First-principles data

| formula | space group | case | functional | remark | result |
|---|---|---|---|---|---|
| β-Si₃N₄(0001) slab with 6.0 OH and 6.0 NH surface sites per nm² | - | reaction O-H* + InMe3 → O-InMe2* + CH4 (first ligand exchange), simulation box cross-sectional area: 1.50 nm2 | RPBE//r2SCAN+rVV10 | r2SCAN+rVV10 missed its lab check on barriers | activation barrier (from the adsorbed state) 0.57 eV; transition-state energy (relative to the separated reactants) 0.72 eV; reverse barrier (from the adsorbed products) 1.65 eV; overall barrier (largest rise from any state to a later one, desorption included) 0.72 eV |
| elemental tantalum (Ta) | Im3̄m | randomly distributed substitutional Ar on Ta sites, c = 3.0/100 per lattice site | LDA on PBEsol geometries | many defects may have changed form on relaxing | density of states at the Fermi level 1.2 states/(eV atom) |
| initially bare rutile TiO2(110), after replacing 0.9 O per nm² by S | - | 1.15 nm² cell | HSE06//r2SCAN+rVV10 | sensitive to the slab's thickness | shift of the vacuum level from the unmodified surface (against the potential deep in the slab) 0.15 eV |
| 4H-carborundum | P6₃mc | substitutional arsenic on the silicon site neighboring substitutional phosphorus on the silicon site, lowest formation energy configuration for each q | DD-r2SCAN | not checked against measurements | lowest principal value of the elastic dipole (positive if it expands the crystal) (charge 0) 3.1 eV; middle principal value of the elastic dipole (positive if it expands the crystal) (charge 0) 4.3 eV; highest principal value of the elastic dipole (positive if it expands the crystal) (charge 0) 17.4 eV |
| amorphous In-Zn oxide (In:Zn = 1:2) | - | Zn atom (bonded to 4 O; 2.77 Å from the defect) at an O vacancy (charge +2; the missing O was bonded to 3 Zn; nearest metals Zn at 2.1 Å, Zn at 2.2 Å, Zn at 2.8 Å, Zn at 2.8 Å and Zn at 3.2 Å) | LAK on r2SCAN geometries | such values missed their lab check; a learned potential made the glass | quadrupole coupling C_Q of ⁶⁷Zn 29.0 MHz |
| Zn₇MgSe₈ | F4̄3m | substitutional lead on the magnesium site, alloy with an ordered atomic arrangement | DD-RSH-CAM | - | zero phonon line (electron capture at charge +1) 1.67 eV; relaxation energy (electron capture at charge +1) 0.35 eV; mean phonon energy (electron capture at charge +1) 24 meV; lower bound on the Huang Rhys factor (electron capture at charge +1) 14.7; classical barrier to nonradiative capture (electron capture at charge +1) 1.22 eV; emission peak if radiative (electron capture at charge +1) 1.32 eV |
| O on N's site with added H near the interface of Al2O3 on GaN(0001) | - | 4.1 Å into the GaN from interface 1, the Ga face, (0001), of GaN against Al2O3 | HISS | one site in one model; the passivant doesn't stay bonded at the defect; its depth differs with its charge; the same calculation in HSE06 missed its lab check | transition level above valence band of GaN (+2/0) 3.00 eV |
| amorphous In₂O₃ | - | In atom (bonded to 5 O at 2.08 to 2.19 Å), no defects, quench #6 | r2SCAN with semicore states | such values missed their lab check, which had only other elements; a learned potential made the glass | quadrupole coupling C_Q of ¹¹⁵In 281 MHz |
| AlN(101̄0) with one NH₂ on each surface Al atom and one H on each surface N atom | - | surface N atom (bonded to 2 H and Al, and to Al of the adsorbate; donating 2 H bonds to N; 0.1 Å above the adsorbate-free surface's top heavy atom) beside intact adsorbed AlMe3, adsorbate coverage of 1.08 per nm² | PBEsol ΔSCF on r2SCAN+rVV10 geometries | its lab check passed, but had no case like this | core-level N 1s binding energy (from the vacuum level of the adsorbate-free surface, calibrated to one measured line) 402.70 eV; core-level N 1s binding-energy shift (relative to the substrate's own line) 1.76 eV |
| oxygen-vacancy–hydrogen complex near the interface of amorphous-Al₂O₃-capped monolayer WSe₂ | - | within non-crystalline Al₂O₃, 1.7 Å from interface no. 1 | HSE06+D3(BJ) | one site in one model; the passivant doesn't stay bonded at the defect; its depth differs with its charge | net spin moment (charge state +3) 0.00 μB; length of the H atom's shortest bond, to O (charge state +3) 0.976 Å; intrinsic atomic orbital (IAO) charge of the H atom (charge state +3) 0.38 e |
| alpha-aluminum(III) oxide | R3̄c | substitutional carbon on the aluminum site neighboring substitutional gallium on the aluminum site, charge 0, spin 1/2, about C1 symmetry, nucleus: C with 3 O at 1.38 to 1.39 Å, part of the defect and with the most spin | r2SCAN on HSE06 geometries | this charge is never the stable one; in a test radical the isotropic part was over 25% off the all-electron value | isotropic ¹³C hyperfine coupling a 423 MHz; axial ¹³C hyperfine coupling b (A∥ = a + 2b) 83.3 MHz |
| CoCp(CO)2 adsorbed on hydroxylated monoclinic HfO2(001), with 7.6 bridging OH per nm² | - | intact molecule, surface coverage 0.95 nm^-2 | RPBE-D3//r2SCAN+rVV10 | not checked against measurements | adsorption energy (negative if bound) -0.66 eV |
| gas-phase reaction AlMe2(GeH3) → AlMe2 + GeH3 | - | - | a collision-limit estimate on ωB97M(2)//PBE0-D3(BJ) | not checked against measurements | log10 of an upper bound on the high-pressure rate constant in s⁻¹ (200 °C) -15.1; log10 of an upper bound on the high-pressure rate constant in s⁻¹ (300 °C) -9.4; log10 of an upper bound on the high-pressure rate constant in s⁻¹ (400 °C) -5.5 |
| a-GaZnO (Ga:Zn = 1:1) | - | O atom (bonded to 2 Ga and 1 Zn; 3.11 Å from the defect) at interstitial H (charge +1; as a hydroxyl; nearest metals Zn at 2.4 Å, Zn at 2.4 Å, Zn at 2.6 Å, Ga at 2.7 Å and Zn at 2.7 Å) | LAK on r2SCAN geometries | such values missed their lab check; a learned potential made the glass; includes a lasting rearrangement of the glass; the sign means little, as η is near 1 | quadrupole coupling C_Q of ¹⁷O 5.12 MHz |
| the gas-phase oxidative addition RuCl4 + HI → RuHCl4I | - | - | PW6B95-D3(BJ)//ωB97X-D3(BJ) (ωB97X-V for some structures) | the same calculation in ωB97M-V missed its lab check on transition metals' reaction enthalpies; a ground state's spin is unsure; spin-contaminated; a species has a lower, rearranged form | reaction enthalpy at 298 K 88.3 kJ/mol |
| one Cl atom on free-standing monolayer h-BN with a single B vacancy whose 3 rim atoms are replaced by O | - | - | HSE06-D3(BJ) on r2SCAN+rVV10 geometries | r2SCAN+rVV10 missed the one such barrier measured; bonds of the sheet break open; the atom probably desorbs more easily than it passes; partly strain, at r2SCAN+rVV10's lattice constant | barrier to pass through the sheet from where it lands 3.40 eV |
| diamond-cubic Ge | Fd-3m | Cu on Ge's site, at the measured lattice, charge -2, spin 1/2, about Cs symmetry, nucleus: Ge with 4 Ge at 2.45 to 2.47 Å, 5.95 Å from the atom with the most spin, mean of 2 alike | DD-PBE0 on HSE06 geometries | probably depends on the cell's size; sensitive to the k-mesh | net spin on the atom (in its Voronoi cell) 0.035 electrons |
| (1̄11) surface of monoclinic ZrO₂, hydroxylated with 4.5 bridging OH per nm² | - | reaction O-Zr(OMe)3* + H2O → O-Zr(OH)(OMe)2* + MeOH (co-reactant's ligand exchange; following O-H* + Zr(OMe)4 → O-Zr(OMe)3* + MeOH; the grafted Zr is bonded to two O of the surface), simulation box cross-sectional area: 1.33 nm2 | r2SCAN+rVV10 | - | length of the new Zr-O bond in the product 1.96 Å |
| TiSi2 | Cmcm | interstitial N next to a vacancy of Si, vacancy on the 4c Si site whose nearest neighbor is Si at 2.51 Å, in a hole beside the vacant site | PBEsol + defect scattering theory | not checked against measurements | residual resistivity in the dilute limit (averaged over directions) 68.4 μΩ cm per at.% |
| reaction hfac* → CF2C(O)CHC(CF3)O* + F* on Al/Cu-terminated θ-CuAl2(101) | - | hfac: hexafluoroacetylacetonate | harmonic transition-state theory on rev-vdW-DF2 | this method missed its lab check on barriers; the surface itself rearranges | log10 of the forward rate constant in s⁻¹ (200 °C) 10.7; log10 of the forward rate constant in s⁻¹ (300 °C) 11.1; log10 of the forward rate constant in s⁻¹ (400 °C) 11.4; log10 of the backward rate constant in s⁻¹ (300 °C, per site at unit coverages) -1.4 |
| H₃O⁺-mediated Si–N hydrolysis in the SiN_x cluster model SiF₃-NHSiH₃ in aqueous acid | - | 1 explicit waters beyond the reactants, c(etchant) = 1 mol/L, associative | PBE0-D3(BJ)/SMD//B3LYP-D4 | this method missed its lab check; the change with temperature is unreliable; with so few waters the barrier may be far off; ωB97M-V's Si-N barriers are far below those from measured etch rates | log10 of the Eyring rate per bond in s⁻¹ (80 °C, 1 mol/L of etchant) 3.7; log10 of the Eyring rate per bond in s⁻¹ (160 °C, 1 mol/L of etchant) 4.2 |
| Ba/Hf co-doped SrTiO₃ perovskite (6 Ba replacing Sr and 6 Hf replacing Ti per 8 f.u.) | - | single SQS, zero stress, space group Cm, pseudocubic a ≤ b ≤ c | LDA | not checked against measurements; omits the quantum motion that keeps real SrTiO3 non-polar; includes local shifts around the defects | mean polar displacement of Ti along a 0.032 Å; mean polar displacement of Ti along b 0.032 Å; mean polar displacement of Ti along c 0.143 Å |
| gaseous NbCl4(NEtMe) | - | name: tetrachloro(ethylmethylamido)niobium | B2GP-PLYP-D3(BJ)//ωB97X-D3(BJ) | not checked against measurements; the ion is at best metastable | adiabatic ionization energy 8.43 eV |
| alpha-quartz silicon(IV) oxide | P3₂21 | substitutional gallium on the silicon site neighboring substitutional magnesium on the silicon site, charge 0, spin 1/2, about C1 symmetry, nucleus: Si with 4 O at 1.60 to 1.62 Å, 3.58 Å from the atom with the most spin | DD-PBE0 on HSE06 geometries | - | net spin on the atom (in its Voronoi cell) 0.000 electrons |